Computed values

Calculations on RbNaPtH2 [R3m, no. 160] with PBEsol yield a bulk modulus B of 13 GPa.
Calculations on ordered Mg0.4Cd0.6S0.8Se0.2 [Imm2, no. 44] with PET-MAD-S 1.6 (machine-learned potential) yield a bulk modulus B of 57 GPa.
Calculations on MgLa3O [Pm-3m, no. 221] with SG4 yield a bulk modulus B of 60 GPa.
With PBEsol, we obtain for ordered Y2In0.5Ga1.5Se [Pm, no. 6] a bulk modulus B of 76 GPa.